First-principles data

formula; space group; case; functional; work of adhesion to Cu(111) by r2SCAN+rVV10 [J/m²]; wetting ratio with Cu(111) by r2SCAN+rVV10; energy of the interface with Cu(111) by r2SCAN+rVV10 [J/m²]
ScZrN2; R-3m, no. 166; partner: Cu(111); r²SCAN+rVV10; 1.88; 0.50; 1.77